## IrTaSi (P21/m), Ga_Si (next to 5 Ir and 4 Ta), 1/12 substitution
GGA-PBEsol results
substitutional energy: 1.25 eV

## CaLa2Zn (P4mm), (110) surface, 7.7 Å film
r²SCAN results
average DOS within approximately ±0.2 eV of the Fermi level: 1.090 states/eV per atom

## Ta2GaC MAX phase (P63/mmc), W substituting for Ta, 1 in 16
vdW-DF results
remark: doubtful: it includes the strain energy of another functional's geometry
substitutional energy: 1.19 eV

## TcCoCl6 (P-31m), neutral Tc_Cl, supercell size: 24 atoms
HSE03 results
remark: doubtful
computed widest band gap in the vicinity of the Fermi level: 1.262 eV
computed occupied-unoccupied gap: 1.262 eV
net spin magnetisation per cell: 6 Bohr magnetons

## TaNi4Al5 (P4/mmm), (110) surface, 6.0 Å film
GGA-PBEsol results
surface formation energy: 1.97 J/m2

## V9Te8 (P1)
GGA-PBEsol results
formation energy from the elements: -0.34 eV/atom

## Mg6STe5 (C2/m)
HSE results
crystallographic density Dx: 4.603 g/cm^3
mean NN distance: 2.790 Å
unit-cell edge length a: 7.123 Å
b lattice parameter: 12.34 Å
c-axis length: 7.102 Å
conventional unit cell angle β: 109.4 deg

## Cu3Au-type Ir3Ta, Sc_Ta, 1/8 substitution
HISS results
average DOS within approximately ±0.4 eV of the Fermi level: 0.200 states/eV per atom

## 3R-silver aluminate, Ru_Al, 1/7 substitution
LDA results
remark: doubtful: it includes the strain energy of another functional's geometry
substitutional energy: 6.41 eV

## Al3NiCoRh (P3m1), (11-20) face, thickness t = 4.1 Å
r²SCAN results
magnetic moment: 0.22 Bohr magnetons per atom

## AlIrLu (P-62m), (10-10) face, thickness t = 17.9 Å
r²SCAN results
mean NN distance: 2.661 Å
film thickness (nucleus to nucleus): 16.75 Å
minimum atomic pair distance r_min: 2.518 Å

## Zr2CoS4 (Cm)
HSE12s results
computed electronic band gap: 0.00 eV

## beta-zinc molybdate, P_Zn, 1/4 substitution
GGA-PBEsol results
remark: doubtful: it relaxed to a cell whose proportions differ from the given one's by over 8%
computed widest band gap in the vicinity of the Fermi level: 1.575 eV
computed occupied-unoccupied gap: 0.000 eV
lab value: undoped ZnMoO4 (wolframite, P2/c): band gap 3.22 eV

## ZrMgK2SeS3 (Pm)
GGA-PBEsol results
remark: doubtful
ε(0): 25.2

## SrMg6Zn4 (P-6m2), Al substituting for Mg (12-fold site), 1 in 18
r²SCAN results
unit-cell edge length a: 7.697 Å
c-axis length: 4.484 Å
average nearest-neighbor distance at the 12-coordinate dopant site: 3.056 Å
relative change in volume per atom: -1.188 %

## CuNb2, (001)-oriented slab, ~9 Å thick, outermost Nb replaced by Cr
v2-sregTM results
average DOS within approximately ±0.2 eV of the Fermi level: 0.898 states/eV per atom
spin polarization near the Fermi level: -24.09 %
largest on-site spin moment: 2.369 Bohr magnetons

## Fe8N (I4/mmm), (101) surface, 4.1 Å film
r²SCAN+SOC results
computed electronic band gap: 0.00 eV

## W5V5Ti2 (P3m1), Mn_V (next to 2 Ti, 3 V and 9 W), 1/15 substitution
GGA-PBEsol results
average DOS within approximately ±0.4 eV of the Fermi level: 1.127 states/eV per atom

## Zn2Ir4TiHf (P4/mmm), neutral V_Zn (site 1 of 2), 32-site supercell, all Δμ = 0 relative to the elemental phases
r²SCAN results
E_form: 2.25 eV

## Cu3Ni (I4/mmm), (100) face, thickness t = 8.9 Å
r²SCAN-L results
remark: doubtful: it includes the strain energy of another functional's geometry
surface formation energy: 1.79 J/m2

## In2BiSb3Te9 (Cm)
vdW-DF-C09 results
average DOS within approximately ±0.4 eV of the Fermi level: 0.222 states/eV per atom

## ordered In0.375Ga0.625Sb (Pmm2), neutral Ga_In (site 3 of 3), 32-site supercell, all Δμ = 0 relative to the elemental phases
PET-OMat-S (machine-learned potential) results
E_form: -0.11 eV

## CoNbP (Pnma), (010) face, thickness t = 3.6 Å
r²SCAN results
work function φ: 4.42 eV

## Ni8Fe3Mn (C2)
r²SCAN results
average DOS within approximately ±0.4 eV of the Fermi level: 0.638 states/eV per atom
spin polarization near the Fermi level: -55.47 %
largest on-site spin moment: 3.625 Bohr magnetons